Calculated properties

* monoclinic GeSiW (100) surface (space group C2/m), 8.3 Å film: PBE work function 4.60 eV